Calculated properties

## alpha-Al2O3 (space group R-3c), C on Al's site, charge 0, C3 symmetry
HSE06 at r2SCAN's lattice results
mean separation of the defect's carbon atom from 3 neighbouring oxygen atoms: 1.396 Å